First-principles data

Ba3MgTaNbO9 in P3m1, ion: O, by: vacancy, directions: 1; a learned potential (on structures that it relaxed and DFT didn't); ML-potential V_O hopping barrier E_mig for the easiest percolating pathway 0.79 eV